Crystal; System; Functional; Remark; Lower limit of log10 of the uptake rate on TiN(100) over that on Si3N4 at 150 °C; Lower limit of log10 of the uptake rate on TiN(100) over that on Si3N4 at 250 °C; Lower limit of log10 of the uptake rate on TiN(100) over that on Si3N4 at 350 °C; Upper bound on log10(r_TiN(100)/r_Si3N4) at 150 °C; Upper bound on log10(r_TiN(100)/r_Si3N4) at 250 °C; Upper bound on log10(r_TiN(100)/r_Si3N4) at 350 °C
clean (100) face of TiN versus amorphous Si3N4 carrying 4.3 NH2 and 4.3 NH groups per square nanometer; "initial uptake of bis(ethylcyclopentadienyl)ruthenium after the inhibitor N,N-dimethylaniline (100 Pa; a full layer wherever it stays), P_prec = 10 Pa"; transition-state theory on rev-vdW-DF2//r2SCAN+rVV10 (no better than guessing on published processes); "this method missed its lab check on sticking probabilities; first steps on ideal surfaces, not a film's selectivity; one patch of a glass that a learned potential made; the limits are for a further step that takes 1 s or no time; the slab has a lower form; this approach missed its lab check on selectivity"; 14.8; 12.1; 10.2; 18.7; 15.2; 12.9